Compound; System; Functional; Remark; Harmonic wavenumber of the guest with the glass held still (13th highest mode) [cm-1]
low-density amorphous SiO2; one CH4 molecule, at one cell's bottleneck, in a ring of 10 Si and 10 O atoms, centred 2.79 Å from the nearest atom of the undisturbed glass, closest contact H to O 2.42 Å, at the transition state; r2SCAN+rVV10; the glass is a bond-switching model; 120